crystal & symmetry & system & functional & remark & result \\
\hline
WC & P-6m2 & free-standing 0.61 nm diameter [0001] nanowire, 8 atoms per repeat, as W4C4, 300 K, current along the wire & PBEsol + non-self-consistent spin-orbit coupling on rescaled r²SCAN geometries & not checked against measurements; partly reconstructed from the ideal cut; functionals differ widely on its moments; run without spin, though it may be magnetic & Sharvin conductance 3.90 G₀; ballistic Landauer conductance per cross-sectional area G/A 1.04 ×10¹⁵ S/m²; ballistic conductance per unit area relative to bulk 4.34; conductivity relative to bulk at the same constant relaxation time 5.35 \\
RhAl & Pm-3m & free-standing 0.57 nm diameter [110] nanowire, 8 atoms per repeat, as Al4Rh4, 300 K, current along the wire & PBEsol on rescaled r²SCAN geometries & not checked against measurements & ballistic conductance at -0.2 eV relative to the Fermi level 4.81 G₀; ballistic conductance at -0.1 eV relative to the Fermi level 4.25 G₀; ballistic conductance at +0.1 eV relative to the Fermi level 3.97 G₀; ballistic conductance at +0.2 eV relative to the Fermi level 4.02 G₀ \\